Computed values

compound	system	functional	remark	result
hydroxylated α-cristobalite SiO2(101) with 4.9 single silanols per nm²	etch step (*O)2SiF2 + HF(g) → (*O)SiF3 + *OH (HF breaking the Si-O back bond, with a neighbouring group of the surface as the proton's relay; once the site has reacted with 1 HF), 1.63 nm² slab cell	HSE06-D3(BJ)//r2SCAN+rVV10	r2SCAN+rVV10 missed its lab check on barriers	Ea from the adsorbed state 1.71 eV; transition state energy with respect to the separated reactants 1.16 eV; transition-state energy relative to the final state, ETS − EFS 1.55 eV
Cl-covered Si(001)-2×1, strained by −1.5% in its plane	reaction GeH4(g) + Cl* → H* + GeH3Cl(g) (exchange with a surface group; the two bonds swap partners) at a surface Si atom, 2.29 nm² cell	rev-vdW-DF2//r2SCAN+rVV10	not checked against measurements	Ea from the adsorbed state 1.58 eV; ETS relative to separated reactants 1.45 eV; barrier for the back reaction of the adsorbed products 1.08 eV